## tetragonal Ag2CdSiSe4 (I-42m, No. 121)
r2SCANh results
magnetization M: 0.00 μB per atom

## La3In2Ga3O12 (Ia-3d), (100) surface
r2SCAN results
remark: may be polar
specific surface energy: 1.49 J m⁻²

## Bi3SbO7 (P-1)
MPB, on r2SCAN with the gap of HSE06 results
minimum wavelength for anomalous GVD in a waveguide: 650 nm

## (201) orthorhombic TmNiGe surface (Pnma, No. 62), nonmagnetic calculation
r2SCAN results
WF: 3.61 eV

## tetragonal Pb2IClF2 (P4/nmm, No. 129)
r2SCAN+rVV10 results
shear modulus: 17 GPa
modulus of elasticity in tension: 45 GPa

## LiZnBO3 (Cc)
r2SCANh results
ΔH_f: -2.27 eV/atom

## monoclinic Sr3GeBr2 (C2/m, No. 12), temperature: 300
Boltzmann equation in r2SCAN results
lattice thermal conductivity (κ_xx + κ_yy + κ_zz)/3 at 300 K (r2SCAN, BTE): 0.53 W/(m K)
lattice thermal conductivity along the least conductive direction at 300 K (BTE, r2SCAN): 0.45 W/(m K)
highest-to-lowest directional ratio of lattice thermal conductivity κ_l at 300 K obtained by solving the BTE with r2SCAN force constants: 1.41
average phonon linewidth-to-frequency ratio at 300 K from the Boltzmann transport equation with r2SCAN: 5.91 %
ratio of coherence conductivity κ_c to total lattice thermal conductivity κ_L at 300 K (BTE with the r2SCAN functional): 29.29 %

## LTT Nd2NiO4
r2SCAN results
remark: 4f levels left out
theoretical minimum direct band gap: 2.24 eV

## Mn2VO5 (C2/c), gap: G0W0, wavelength: 248, period: 100, width: 30, height: 150
r2SCAN+U with the gap of VASP's G₀W₀@r2SCAN, with independent particles results
film n at 248 nm: 2.24
film extinction coefficient at 248 nm: 1.25

## PtVO4 (I41md)
Boltzmann equation in r2SCAN+U results
mode-averaged phonon linewidth normalized by frequency at 300 K in r2SCAN with a Hubbard U correction: 1.0 %

## Ga4Sb3As (R3m)
r2SCAN+rVV10, with independent particles results
film extinction coefficient at 193 nm: 2.43
film n at 193 nm: 0.91
layer thickness d (OD = 3, λ = 193 nm): 46 nm

## tetragonal YPt5Al2 (I4/mmm, No. 139)
r2SCAN results
width of the photon-energy interval showing hyperbolic behaviour: 0.00 eV
chroma C*: 3
CIELAB lightness: 77
redness (a*): 0.00
CIE b*: -3
lowest plasma energy ħω_p over all polarisations: 4.05 eV

## tetragonal ordered In0.5Al0.5Se (I4/mcm, No. 140)
HSE06 results
average volume per atom: 26.1 Å^3/atom

## monoclinic Na3AgSn2O6 (C2/m, No. 12)
r2SCANh results
optical permittivity ε_opt: 3.47
lowest zone-center optical phonon frequency: 38 1/cm
highest zone-centre phonon wavenumber with the longitudinal-optical (LO) correction: 589 1/cm

## Sr2Ni3Ge5 (Ibam), (101) surface, no spin
r2SCAN results
specific surface energy: 0.91 J m⁻²

## alpha-Ta3Ge
r2SCAN results
mass density: 14.79 g cm⁻³
E_hull (compound itself excluded from the hull): 19 meV atom⁻¹
cohesive energy: 7.25 eV/atom
DOS at E_F: 0.61 per eV per atom
experiment: density = 14.83 g/cm³ (Fe3P type, X-ray density, X-ray powder diffraction)